First-principles data

ordered Cd0.5Hg0.5S (Pmn21, #31) (on the lattice of CdHgSe2) was studied in Stillinger-Weber (force field), where its bulk modulus B0 equals 46 GPa.

PbMgS2 (P4/mmm, #123) was studied in r²SCAN, where its heat of formation equals -0.98 eV per atom.